Crystal, Symmetry, Theory, Result
Zr4Ru7Ge6, "Im-3m, no. 229", r2SCAN, average Bader charge of Zr 1.74 e; average Bader charge of Ru -0.66 e; average Bader charge of Ge -0.39 e
Ca2Bi2Se5, P-3m1, HSE06, theoretical minimum vertical gap between the valence and conduction bands 1.44 eV; theoretical band gap in the presence of spin-orbit coupling 0.70 eV; theoretical minimum direct band gap with spin-orbit coupling 0.70 eV
KNbO(P2O7), "P21/c, no. 14", r2SCAN, a-axis electron effective mass 1.1 m0
BiCuZrS4, "Imma, no. 74", r2SCAN shifted to the HSE06 gap, "n (E ∥ a, λ = 589 nm) 4.25; refractive index n_b at 589 nm 3.41; refractive index at 589 nm for light polarized along c 4.08"
LiPmSe2, R-3m, r2SCAN, d_NN(Li–Se) 2.88 Å; d_NN(Pm–Se) 2.93 Å
C44H28LiN4, "P-1, no. 2", r2SCAN+rVV10, main component V_zz of the EFG tensor at Li 0.44 ×10²¹ V/m²; EFG asymmetry (Li) 0.12; Li quadrupolar coupling magnitude 0.430 MHz; highest nuclear quadrupole resonance frequency of lithium 0.215 MHz
VRh2Pd, P4/mmm, r2SCAN, width of the hyperbolic frequency range 0.00 eV; average interband ε₂ between 800 and 2500 nm 70
Na4MnSbO6, "P1, no. 1", r2SCAN+U, effective electron mass at 26° to the [1−1−1] direction 4.1 m0; effective mass of electrons at an angle of 15° to the crystallographic a axis 5.6 m0; m_e* at 21° from the ab-plane normal 12 m0